Computed values

compound & space group & functional & result \\
\hline
La2Ni3Sb4 & P-4m2 & r2SCAN & mean interband ε2 from 800 to 2500 nm 26 \\
Zr$_{2}$TiCu & P4/mmm & r2SCAN & width of hyperbolic range 0.00 eV; mean interband ε2 from 800 to 2500 nm 53 \\
Eu$_{3}$Al$_{2}$Ge$_{4}$ & C2/m & r2SCAN & field gradient Vzz (Al) 1.56 ×10²¹ V/m²; field gradient's asymmetry (Al) 0.59; quadrupole coupling size (Al) 5.55 MHz; highest NQR line (Al) 1.57 MHz \\
SrAg2PdCl6 & P1 & r2SCAN+SOC & valence spin splitting 130 meV; conduction spin splitting 3 meV \\
Fe$_{3}$C & P6$_{3}$22 & r2SCAN & nearest neighbours (Fe–C) 1.93 Å \\
Y$_{4}$SnBi$_{2}$ & I-42d & r2SCAN+rVV10 & volume 29.0 Å³ per atom \\
Gd(CN$_{2}$)Cl & P2$_{1}$/m & r2SCAN shifted to the HSE06 gap & onset of direct absorption at 1 per μm 4.95 eV; theoretical onset above band gap 0.33 eV; onset of direct absorption at 10 per μm 5.10 eV; direct absorption at 589 nm 0.00 per μm; efficiency of an ideal solar cell 0.5 μm thick by direct absorption 0.0 % \\
Li2TlNpO6 & R3 & r2SCAN shifted to the HSE06 gap+SOC & theoretical onset above band gap 0.30 eV; onset of direct absorption at 10 per μm 3.40 eV; direct absorption at 589 nm 0.00 per μm; efficiency of an ideal solar cell 0.5 μm thick by direct absorption 12.1 % \\
AgCuIn$_{2}$Te$_{4}$ & I-4 & r2SCAN+rVV10 & field gradient Vzz (Te) -25.0 ×10²¹ V/m²; field gradient's asymmetry (Te) 0.65 \\
TiTaB & Cmcm & r2SCAN & reflectance (450 nm) 45 %; reflectance (550 nm) 47 %; reflectance (633 nm) 48 %; reflectance (650 nm) 48 % \\
C12H18Cl4N4Zn & P-1 & r2SCAN+rVV10 & nearest neighbours (N–H) 1.01 Å; nearest neighbours (H–C) 1.08 Å; nearest neighbours (N–C) 1.34 Å; nearest neighbours (H–Cl) 2.12 Å; nearest neighbours (Zn–Cl) 2.25 Å \\
Ca$_{2}$Pd$_{3}$AuAl$_{4}$ & P-4m2 & r2SCAN & states at Fermi level with spin-orbit coupling 0.48 per eV per atom \\